DFT results

r²SCAN+rVV10 run on glassy 85.1HfO2·12.3ZrO2·2.6La2O3 (remark: a learned potential made the glass) finished: mass per unit volume = 8.761 g/cm3, Young's modulus = 140 GPa, average number of nearest neighbors per cation = 6.44, average nearest-neighbor bond length = 2.133 Å, formation energy relative to the pure elements = -3.71 eV per atom